| Formula | Symmetry | Functional | Result |
|---|---|---|---|
| LiGd2SiB3O10 | Pc | r2SCAN+U, at the ground state's structure | Ce(III) 5d level depth below EC (est.) 0.82 eV |
| Ti2CSb | R-3m, No. 166 | DFT-r2SCAN | D_calc 6.26 g cm⁻³; decomposition energy ΔEd (compound minus competing phases) 54 meV/atom; cohesive energy Ec 5.60 eV atom⁻¹; total density of states (TDOS) at EF 0.76 per eV per atom |
| CsZn4Ga5Te3Se3S6(100) slab | P1, No. 1 | r2SCAN+rVV10 | specific surface energy 0.59 J/m2 |
| Sc2Zr6C7 | Fm-3m, No. 225 | DFT-r2SCAN | V/N 13.8 Å^3/atom |